| crystal | symmetry | functional | mean Bader basin volume V_Bader of Zr [Å3] | mean Bader basin volume V_Bader of Pt [Å3] | mean Bader basin volume V_Bader of Al [Å3] |
|---|---|---|---|---|---|
| ZrPt3Al2 | P63/mmc | DFT-r2SCAN | 13.3 | 24.2 | 5.5 |